We ran r2SCAN+rVV10 on CrLiTe2 [P-3m1, trigonal] and found that its density is 5.65 g/cm3, its energy relative to competing phases is -20 meV atom⁻¹ and its cohesive energy is 3.34 eV atom⁻¹.
We ran PBEsol+DMFT at 600 K with a fixed double counting, paramagnetic on YCrFeSi2 [I-4m2] (double counting: fixed, kelvin: 600) and found that its PM-state E_gap (DMFT) is 0.0 eV, its long-time local moment from DMFT is 2.1 μ_B and its DMFT local moment μ_loc (instantaneous) is 2.80 μ_B.
We ran r2SCAN on Os2LiNaO6 [R32, rhombohedral] and found that its maximum on-site magnetic moment is 0.96 μ_B, its saturation magnetization is 0.00 T and its energy of the lowest non-ferromagnetic order relative to the ferromagnetic state is -175 meV per magnetic atom.
We ran PBE on Te [I4/mmm, tetragonal] and found that its density is 5.36 g/cm3, its energy relative to competing phases is 166 meV atom⁻¹, its cohesive energy is 2.25 eV atom⁻¹ and its DOS at the Fermi level is 0.72 per eV per atom. Experimentally, Te (P3121) has a cohesive energy of 197 kJ/mol (atomisation energy). Experimentally, Te (hexagonal (trigonal symmetry), P3121) has a density of 6.24 g/cm³ (298 K).
We ran r2SCAN on NbO2F [P6/mmm, hexagonal] and found that its mean atomic volume is 16.6 Å^3/atom.
When Tl4ICl3 [Pm] is calculated with HSE06, the theoretical direct band gap is 2.74 eV.
We ran r2SCAN+U on TiCrCs2Cl6 [C2/m, monoclinic] and found that its density is 3.33 g/cm3.
When Mg5Po3Te2 [Cmc2_1, orthorhombic] is calculated with r2SCAN+rVV10, the density is 4.69 g/cm3, the energy relative to competing phases is 17 meV atom⁻¹ and the cohesive energy is 2.98 eV atom⁻¹.
We ran r2SCAN on ferroelectric KH2AsO4 and found that its mean atomic volume is 13.1 Å^3/atom.
When Zn2MnAs2 [P-3m1, trigonal] is calculated with PBE, the mean atomic volume is 18.7 Å^3/atom.
We ran r2SCANh on LaYI3Cl3 [P-6] and found that its theoretical direct band gap is 3.58 eV, its density is 4.79 g/cm3 and its energy relative to competing phases is 85 meV atom⁻¹.
When Cd2CuCsSe3 [P4_2/mmc, tetragonal] is calculated with HSE06, the theoretical direct band gap is 0.79 eV and the density is 5.38 g/cm3.
We ran vdW-DF3-opt2 on ScCuBaSe3 [Cmcm, orthorhombic] and found that its density is 5.66 g/cm3 and its energy relative to competing phases is -51 meV atom⁻¹.
We ran G0W0 with spin-orbit coupling on TaNa3Se2S2 [Fmm2, orthorhombic] and found that its theoretical band gap is 3.33 eV.
We ran r2SCAN on Bi2O3 [I-43d, cubic] (without spin polarization) and found that its theoretical direct band gap is 3.15 eV. Measurements on Bi2O3 (β, tetragonal, P-421c) find a band gap of 2.58 eV.
When CoNiO2 [R-3m, rhombohedral] is calculated with r2SCAN+U, the E_f is -1.23 eV atom⁻¹.
We ran r2SCAN on MgCrAs [P4/nmm] and found that its maximum on-site magnetic moment is 3.38 μ_B, its saturation magnetization is 0.00 T, its absolute value of the spin polarization at E_F is 0.0 % and its energy of the lowest non-ferromagnetic order relative to the ferromagnetic state is -438.4 meV per magnetic atom.
When SrPd2Hg [Fm-3m] is calculated with r2SCAN, the mean atomic volume is 20.7 Å^3/atom.
When TiNiLa2O6 [P2_1/c, monoclinic] is calculated with r2SCAN+U, the net magnetization is 0.00 μ_B/atom.
When ScMnFe [Imma] is calculated with r2SCAN, the E_f is -0.06 eV atom⁻¹.
We ran r2SCAN on CsFeO5S [P2_1, monoclinic] and found that its maximum on-site magnetic moment is 3.50 μ_B, its saturation magnetization is 0.00 T and its energy of the lowest non-ferromagnetic order relative to the ferromagnetic state is -364 meV per magnetic atom.
When CoTiAs [P-62m, hexagonal] is calculated with r2SCAN, the E_f is -0.72 eV atom⁻¹.
When Ni12LiB6 [R-3m, rhombohedral] is calculated with r2SCAN, the mean atomic volume is 9.7 Å^3/atom.
When Y8P3I8 [P2/m, monoclinic] is calculated with r2SCAN+rVV10, the density is 5.00 g/cm3, the energy relative to competing phases is 27 meV atom⁻¹, the cohesive energy is 4.61 eV atom⁻¹ and the DOS at the Fermi level is 0.25 per eV per atom.